First-principles data

HSE gives Na2CaSbH (space group P4/mmm) a computed energy gap of 1.07 eV.